DFT results

Crystal; Theory; Shortest bond from adsorbate Al to surface Ir [Å]; Shortest bond from adsorbate Al to surface Al [Å]; Shortest bond from adsorbate C to surface Ir [Å]; Shortest bond from adsorbate C to surface Al [Å]; Longest Al-C bond length within the adsorbate [Å]; Longest C-C bond length within the adsorbate [Å]
Al(C2H5)2Cp adsorbed on Al/Ir-terminated IrAl(110); rev-vdW-DF2; 2.48; 2.59; 2.21; 2.31; 2.41; 1.54